amorphous InGaO_x (In/Ga = 1/2), O atom (bonded to 2 In and 1 Ga; 3.01 Å from the defect) at an O vacancy (charge +2; the missing O was bonded to 3 Ga; nearest metals Ga at 1.9 Å, Ga at 2.1 Å, Ga at 2.4 Å, Ga at 3.1 Å and In at 3.3 Å) by DFT-r2SCAN (remark: such values missed their lab check; a learned potential made the glass) → C_Q (e²qQ/h) of ¹⁷O 5.88 MHz, electric-field-gradient (EFG) asymmetry η 0.37
amorphous Ga-Zn oxide (Ga:Zn = 1:2), O atom (bonded to 4 Zn; 3.33 Å from the defect) at an O vacancy with one H 3.9 Å away (charge -1; as H on metal; the missing O was bonded to 4 Zn; the metals nearest to the vacant site are Zn at 1.6 Å, Zn at 1.8 Å, Zn at 1.9 Å, Zn at 2.1 Å and Zn at 2.9 Å) by HSE06 on r²SCAN geometries (remark: such values missed their lab check; a learned potential made the glass; it may ionize in a larger cell; metals trap two of the electrons, and in HSE06 such forms are almost never as stable as charge +1) → C_Q (e²qQ/h) of ¹⁷O 1.86 MHz
amorphous GaZnO_x (Ga/Zn = 1/1), O atom (bonded to 3 Ga at 1.89 to 1.92 Å), quenched structure 3, no defects by HSE06 on r²SCAN geometries (remark: such values missed their lab check; a learned potential made the glass) → C_Q (e²qQ/h) of ¹⁷O 6.05 MHz
amorphous InZnO_x (In/Zn = 5/1), O atom (bonded to 3 In at 2.09 to 2.19 Å) (the lower in coupling of 2 such), quenched structure 7, no defects by HSE06 on r²SCAN geometries (remark: such values missed their lab check; a learned potential made the glass) → C_Q (e²qQ/h) of ¹⁷O -2.80 MHz
amorphous In-Ga-Zn-O (In:Ga:Zn = 10:1:1), O atom (bonded to 3 In; 1.74 Å from the defect) at interstitial H (charge -1; as a hydroxyl; nearest metals In at 2.3 Å, Zn at 2.4 Å, In at 2.5 Å, In at 2.7 Å and In at 2.9 Å) by LAK on r²SCAN geometries (remark: such values missed their lab check; a learned potential made the glass; it may ionize in a larger cell; metals trap two of the electrons, and in HSE06 such forms are almost never as stable as charge +1; includes a lasting rearrangement of the glass) → C_Q (e²qQ/h) of ¹⁷O 4.28 MHz
amorphous InGaO_x (In/Ga = 1/5), O atom (bonded to 3 Ga at 1.87 to 2.27 Å), quenched structure 7, no defects by DFT-r2SCAN (remark: such values missed their lab check; a learned potential made the glass) → C_Q (e²qQ/h) of ¹⁷O 5.80 MHz, electric-field-gradient (EFG) asymmetry η 0.39
amorphous In-Ga-Zn-O (In:Ga:Zn = 2:1:1), O atom (bonded to 3 In and 1 Zn; 3.78 Å from the defect) at an O vacancy holding one H (charge -1; as H on metal; the missing O was bonded to 2 In and 1 Ga; nearest metals In at 2.0 Å, In at 2.1 Å, Ga at 2.1 Å, Zn at 2.7 Å and Zn at 3.2 Å) by DFT-r2SCAN (remark: such values missed their lab check; a learned potential made the glass; it may ionize in a larger cell; metals trap two of the electrons, and in HSE06 such forms are almost never as stable as charge +1) → C_Q (e²qQ/h) of ¹⁷O -2.06 MHz, electric-field-gradient (EFG) asymmetry η 0.84
amorphous GaZnO_x (Ga/Zn = 2/1), O atom (bonded to 2 Ga and 1 Zn; 2.87 Å from the defect) at an O vacancy holding one H (charge +1; as H on metal; the missing O was bonded to 2 Ga and 1 Zn; nearest metals Ga at 1.7 Å, Zn at 2.0 Å, Ga at 2.5 Å, Zn at 2.9 Å and Ga at 3.1 Å) by LAK on r²SCAN geometries (remark: such values missed their lab check; a learned potential made the glass; includes a lasting rearrangement of the glass) → C_Q (e²qQ/h) of ¹⁷O 4.33 MHz
amorphous In-Ga-Zn-O (In:Ga:Zn = 1:4:1), O atom (bonded to 2 Ga and 1 Zn at 1.86 to 1.97 Å), quenched structure 3, no defects by HSE06 on r²SCAN geometries (remark: such values missed their lab check; a learned potential made the glass; the sign means little, as η is near 1) → C_Q (e²qQ/h) of ¹⁷O -5.10 MHz
melt-quenched amorphous InGaZnO$_{4}$ (quench rate 3 K/ps), O atom (bonded to 1 In, 1 Ga and 2 Zn; 3.12 Å from the defect) at an O vacancy holding one H (charge -1; as H on metal; the missing O was bonded to 1 In, 1 Ga and 2 Zn; nearest metals Zn at 1.3 Å, Ga at 1.9 Å, Zn at 1.9 Å, In at 2.6 Å and Ga at 3.2 Å) by HSE06 on r²SCAN geometries (remark: such values missed their lab check; a learned potential made the glass; it may ionize in a larger cell; metals trap two of the electrons, and in HSE06 such forms are almost never as stable as charge +1) → C_Q (e²qQ/h) of ¹⁷O -1.47 MHz
amorphous InZnO_x (In/Zn = 1/5), O atom (bonded to 3 Zn; 3.19 Å from the defect) at an O vacancy with one H 2.2 Å away (charge -1; as H on metal; the missing O was bonded to 4 Zn; the metals nearest to the vacant site are Zn at 1.6 Å, Zn at 1.6 Å, Zn at 1.9 Å, Zn at 2.3 Å and Zn at 3.4 Å) by DFT-r2SCAN (remark: such values missed their lab check; a learned potential made the glass; it may ionize in a larger cell; metals trap two of the electrons, and in HSE06 such forms are almost never as stable as charge +1) → C_Q (e²qQ/h) of ¹⁷O 4.78 MHz, electric-field-gradient (EFG) asymmetry η 0.48
amorphous In-Ga-Zn-O (In:Ga:Zn = 3:2:1), O atom (bonded to 1 In and 2 Zn at 1.89 to 2.00 Å), quenched structure 8, no defects by DFT-r2SCAN (remark: such values missed their lab check; a learned potential made the glass; the sign means little, as η is near 1) → C_Q (e²qQ/h) of ¹⁷O 4.39 MHz, electric-field-gradient (EFG) asymmetry η 0.96
amorphous In-Ga oxide (In:Ga = 3:1), O atom (bonded to 2 In and 2 Ga; 2.74 Å from the defect) at an O vacancy (charge +2; the missing O was bonded to 3 In; nearest metals In at 2.4 Å, In at 2.6 Å, In at 2.8 Å, In at 2.8 Å and Ga at 2.9 Å) by DFT-r2SCAN (remark: such values missed their lab check; a learned potential made the glass) → C_Q (e²qQ/h) of ¹⁷O 4.36 MHz, electric-field-gradient (EFG) asymmetry η 0.02
amorphous Ga$_{2}$O$_{3}$ (a-Ga$_{2}$O$_{3}$), O atom (bonded to 3 Ga; 2.81 Å from the defect) at an O vacancy holding two H (charge +2; as one H on metal and a hydroxyl; the missing O was bonded to 3 Ga; nearest metals Ga at 1.9 Å, Ga at 2.3 Å, Ga at 2.5 Å, Ga at 2.7 Å and Ga at 2.9 Å) by HSE06 on r²SCAN geometries (remark: such values missed their lab check; a learned potential made the glass) → C_Q (e²qQ/h) of ¹⁷O 5.21 MHz
amorphous In-Ga-Zn-O (In:Ga:Zn = 2:3:1), O atom (bonded to 3 Ga; 3.78 Å from the defect) at interstitial H (charge -1; as a hydroxyl; nearest metals Ga at 2.4 Å, Zn at 2.6 Å, In at 2.8 Å, Ga at 3.0 Å and Ga at 3.1 Å) by LAK on r²SCAN geometries (remark: such values missed their lab check; a learned potential made the glass; metals trap two of the electrons, and in HSE06 such forms are almost never as stable as charge +1; includes a lasting rearrangement of the glass) → C_Q (e²qQ/h) of ¹⁷O 5.15 MHz
amorphous InGaO_x (In/Ga = 2/1), O atom (bonded to 4 In; 3.28 Å from the defect) at an O vacancy (charge +2; the missing O was bonded to 2 In and 1 Ga; nearest metals Ga at 2.0 Å, In at 2.2 Å, In at 2.6 Å, In at 3.0 Å and Ga at 3.4 Å) by HSE06 on r²SCAN geometries (remark: such values missed their lab check; a learned potential made the glass) → C_Q (e²qQ/h) of ¹⁷O 2.22 MHz
amorphous In-Ga-Zn-O (In:Ga:Zn = 5:1:3), O atom (bonded to 1 In, 1 Ga and 2 Zn at 1.85 to 2.17 Å) (the higher in coupling of 2 such), quenched structure 5, no defects by HSE06 on r²SCAN geometries (remark: such values missed their lab check; a learned potential made the glass) → C_Q (e²qQ/h) of ¹⁷O -2.13 MHz
amorphous In-Ga-Zn-O (In:Ga:Zn = 2:1:2), O atom (bonded to 2 In and 2 Zn; 3.87 Å from the defect) at an O vacancy (charge +2; the missing O was bonded to 2 In, 1 Ga and 1 Zn; nearest metals Zn at 2.0 Å, Ga at 2.5 Å, In at 2.6 Å, In at 2.7 Å and Ga at 2.8 Å) by LAK on r²SCAN geometries (remark: such values missed their lab check; a learned potential made the glass) → C_Q (e²qQ/h) of ¹⁷O -2.63 MHz
amorphous In-Ga-Zn-O (In:Ga:Zn = 5:1:6), O atom (bonded to 1 In and 3 Zn at 1.96 to 2.15 Å), quenched structure 6, no defects by HSE06 on r²SCAN geometries (remark: such values missed their lab check; a learned potential made the glass) → C_Q (e²qQ/h) of ¹⁷O -2.34 MHz
amorphous InZnO_x (In/Zn = 2/1), O atom (bonded to 3 In and 1 Zn; 3.88 Å from the defect) at an O vacancy (charge +2; the missing O was bonded to 2 In and 1 Zn; nearest metals In at 2.1 Å, Zn at 2.4 Å, In at 3.0 Å, Zn at 3.0 Å and In at 3.2 Å) by LAK on r²SCAN geometries (remark: such values missed their lab check; a learned potential made the glass; includes a lasting rearrangement of the glass) → C_Q (e²qQ/h) of ¹⁷O 1.67 MHz
amorphous In-Ga-Zn-O (In:Ga:Zn = 1:1:4), O atom (bonded to 1 In and 3 Zn; 3.83 Å from the defect) at interstitial H (charge +1; as a hydroxyl; nearest metals Zn at 2.3 Å, Ga at 2.6 Å, Ga at 2.7 Å, In at 2.9 Å and Zn at 2.9 Å) by LAK on r²SCAN geometries (remark: such values missed their lab check; a learned potential made the glass; the sign means little, as η is near 1) → C_Q (e²qQ/h) of ¹⁷O -1.28 MHz
amorphous In-Ga-Zn oxide (In:Ga:Zn = 1:3:6), O atom (bonded to 4 Zn; 3.26 Å from the defect) at an O vacancy holding two H (charge +2; as one H on metal and a hydroxyl; the missing O was bonded to 4 Zn; nearest metals Zn at 1.8 Å, Zn at 2.1 Å, Zn at 2.7 Å, Zn at 2.9 Å and Ga at 3.5 Å) by DFT-r2SCAN (remark: such values missed their lab check; a learned potential made the glass) → C_Q (e²qQ/h) of ¹⁷O 1.74 MHz, electric-field-gradient (EFG) asymmetry η 0.72
amorphous InZnO_x (In/Zn = 1/2), O atom (bonded to 4 Zn; 3.15 Å from the defect) at an O vacancy (charge +2; the missing O was bonded to 5 Zn; nearest metals Zn at 2.0 Å, Zn at 2.1 Å, Zn at 2.1 Å, Zn at 2.5 Å and Zn at 2.5 Å) by LAK on r²SCAN geometries (remark: such values missed their lab check; a learned potential made the glass; includes a lasting rearrangement of the glass) → C_Q (e²qQ/h) of ¹⁷O 2.54 MHz
amorphous In-Ga-Zn oxide (In:Ga:Zn = 1:3:2), O atom (bonded to 2 Ga and 1 Zn; 2.82 Å from the defect) at interstitial H (charge -1; as H on metal; nearest metals Ga at 1.8 Å, Zn at 1.8 Å, Zn at 2.8 Å, In at 2.9 Å and Ga at 3.1 Å) by DFT-r2SCAN (remark: such values missed their lab check; a learned potential made the glass; usually not the lowest form at this charge) → C_Q (e²qQ/h) of ¹⁷O 4.45 MHz, electric-field-gradient (EFG) asymmetry η 0.30
amorphous InZnO_x (In/Zn = 1/3), O atom (bonded to 1 In and 3 Zn; 3.08 Å from the defect) at interstitial H (charge +1; as a hydroxyl; nearest metals Zn at 2.3 Å, In at 2.5 Å, In at 2.5 Å, In at 2.7 Å and In at 2.8 Å) by LAK on r²SCAN geometries (remark: such values missed their lab check; a learned potential made the glass; the sign means little, as η is near 1) → C_Q (e²qQ/h) of ¹⁷O 1.45 MHz
amorphous In-Ga-Zn-O (In:Ga:Zn = 3:1:1), O atom (bonded to 2 In, 1 Ga and 1 Zn; 3.18 Å from the defect) at an O vacancy holding two H (charge +2; as one H on metal and a hydroxyl; the missing O was bonded to 1 In and 2 Ga; nearest metals Ga at 1.9 Å, Ga at 2.2 Å, In at 2.8 Å, In at 3.4 Å and In at 3.5 Å) by HSE06 on r²SCAN geometries (remark: such values missed their lab check; a learned potential made the glass) → C_Q (e²qQ/h) of ¹⁷O 3.45 MHz
amorphous Ga-Zn oxide (Ga:Zn = 5:1), O atom (bonded to 2 Ga and 1 Zn at 1.81 to 2.01 Å), defect-free, quenched sample 5 by DFT-r2SCAN (remark: such values missed their lab check; a learned potential made the glass) → C_Q (e²qQ/h) of ¹⁷O 5.23 MHz, electric-field-gradient (EFG) asymmetry η 0.51
amorphous In-Ga-Zn oxide (In:Ga:Zn = 4:1:1), O atom (bonded to 4 In; 3.37 Å from the defect) at an O vacancy with one H 2.9 Å away (charge -1; as H on metal; the missing O was bonded to 3 In and 1 Zn; the metals nearest to the vacant site are In at 1.9 Å, In at 2.1 Å, Zn at 2.2 Å, In at 2.2 Å and In at 3.6 Å) by DFT-r2SCAN (remark: such values missed their lab check; a learned potential made the glass; it may ionize in a larger cell; metals trap two of the electrons, and in HSE06 such forms are almost never as stable as charge +1) → C_Q (e²qQ/h) of ¹⁷O -2.99 MHz, electric-field-gradient (EFG) asymmetry η 0.26
amorphous Ga-Zn oxide (Ga:Zn = 1:5), O atom (bonded to 1 Ga and 2 Zn; 3.13 Å from the defect) at interstitial H (charge -1; as H on metal; nearest metals Zn at 1.6 Å, Zn at 1.7 Å, Zn at 2.8 Å, Zn at 3.1 Å and Zn at 3.2 Å) by LAK on r²SCAN geometries (remark: such values missed their lab check; a learned potential made the glass; usually not the lowest form at this charge; includes a lasting rearrangement of the glass; the sign means little, as η is near 1) → C_Q (e²qQ/h) of ¹⁷O -4.25 MHz
amorphous In-Ga-Zn-O (In:Ga:Zn = 3:1:2), O atom (bonded to 1 In, 1 Ga and 1 Zn; 3.88 Å from the defect) at an O vacancy (charge +2; the missing O was bonded to 3 In; nearest metals In at 2.5 Å, In at 2.6 Å, In at 3.0 Å, Zn at 3.2 Å and Zn at 3.4 Å) by LAK on r²SCAN geometries (remark: such values missed their lab check; a learned potential made the glass) → C_Q (e²qQ/h) of ¹⁷O 3.38 MHz